{"compound": "Co3 Mo2 Pt3", "space_group": "P-4m2", "method": "GGA-PBE", "magnetic moment [μ_B/atom]": 0.35}